Simulation summary

We ran r²SCAN on hexagonal Ni$_{4}$PtSn (space group P6/mmm) and found that its mean atomic volume is 12.9 A^3/atom.

We ran r2SCAN+U on cubic Cs$_{2}$NaFeF$_{6}$ (space group Fm-3m) and found that its asymptotic Curie temperature is -3.1 K.

When rubidium potassium indium chloride (RbKIn2Cl8) (space group I-4, no. 82) is calculated with r2SCAN+rVV10 shifted to the HSE06 gap, the ordinary-ray index of refraction at a wavelength of 589 nm is 1.70 and the c-axis refractive index at 589 nm is 1.69.

We ran r²SCAN on zinc-blende GaP (space group F-43m) and found that its number of electrons in occupied 4s states per Ga atom is 1.0, its VBM-referenced center of mass of the occupied Ga 4s partial DOS is -7.20 eV, its number of electrons in occupied 4p states per Ga atom is 1.9, its number of electrons in occupied 3p states per P atom is 3.7 and its VBM-referenced center of mass of the occupied P 3p partial DOS is -3.08 eV.